First-principles data

tetragonal BCuGe2P4 (I-4, No. 82) by r2SCAN+rVV10 => bulk modulus B 111 GPa
monoclinic B27BeMg3Y (Cm, No. 8) by r²SCAN => bulk modulus B 183 GPa
orthorhombic AgAsCs2Te4 (Fddd, No. 70) by r2SCAN+rVV10 => bulk modulus B 12 GPa
orthorhombic AgS3Ta (Pnma, No. 62) by r²SCAN => bulk modulus B 31 GPa
cubic Hf3Pt3Sb4 (I-43d, No. 220) by r²SCAN => bulk modulus B 142 GPa
orthorhombic As25BaS10Sc35 (Pmm2, No. 25) by r²SCAN => bulk modulus B 90 GPa
LuScZrWRu4 (R3m) by r²SCAN => bulk modulus B 198 GPa
Ba2ZnNiO5 (Amm2) by r²SCAN => bulk modulus B 85 GPa
orthorhombic AgMnO16Sn6 (Pmmm, No. 47) by r²SCAN => bulk modulus B 198 GPa
orthorhombic Al2GeZr3 (Cmcm, No. 63) by r²SCAN => bulk modulus B 119 GPa
monoclinic FO5SSb (P21/c, No. 14) by r2SCAN+rVV10 => bulk modulus B 69 GPa
hexagonal GaNi3Sb (P-6m2, No. 187) by r2SCAN+rVV10 => bulk modulus B 165 GPa